a Si dangling bond (backed by three O) near the interface of SiO2 on the polar faces of 4H-SiC, 4.6 Å into the amorphous SiO2 from interface 1, the Si face, (0001), of 4H-SiC against SiO2, total charge 0, reaction: Si• + H2S → Si-SH + H; RPBE (remark: one path at one site in one model; no saddle lies above both ends; not checked against measurements); energy barrier from the initial state to the transition state: 0.45 eV; reverse energy barrier: 0.00 eV